Simulation summary

RbNa2BO3 in Pmmn, Na on Rb's site, in the growth that favours it most by r2SCAN with HSE06 band edges → formation energy with Fermi level in mid gap 0.31 eV